* the Σ3 (771)/(113)[1-10] asymmetric tilt grain boundary in fcc Al: GGA-PBEsol (remark: the same calculation in r2SCAN missed its lab check) GB energy 0.265 J m-2